DFT results

| formula | symmetry | case | theory | result |
|---|---|---|---|---|
| scacchite (manganese dichloride) | R-3m, no. 166 | double counting: following, kelvin: 600 | PBEsol+DMFT at 600 K | magnetic ions' share of the states at the poorer edge of the gap by DMFT, taken as 0 if there is no gap or a wide band sets it 46 %; mean lasting moment of the Mn atoms by DMFT 4.9 μB |
| CuMnVO₄ | Cmcm, no. 63 | - | PBEsol+DMFT at 600 K | magnetic ions' share of the states at the poorer edge of the gap by DMFT, taken as 0 if there is no gap or a wide band sets it 1 %; mean lasting moment of the Mn atoms by DMFT 4.8 μB |
| NiMnO₂ | R-3m, no. 166 | double counting: following, kelvin: 600 | PBEsol+DMFT at 600 K | magnetic ions' share of the states at the poorer edge of the gap by DMFT, taken as 0 if there is no gap or a wide band sets it 0.0 % |
| Sr₂Fe₂O₅ | C2/c, no. 15 | double counting: following, kelvin: 600 | PBEsol+DMFT at 600 K | magnetic ions' share of the states at the poorer edge of the gap by DMFT, taken as 0 if there is no gap or a wide band sets it 42 % |